First-principles data

DFT (r2SCAN) gives M-samarium tantalate an ε_inf of 4.31, a lowest optical phonon frequency at Γ of 107 cm^-1 and a highest zone-centre vibrational frequency including the LO shift of 826 cm^-1.
PBEsol, on the structure from r²SCAN gives GdSn₂₂SbO₄₈ (space group Cmm2) an ε_inf of 4.67.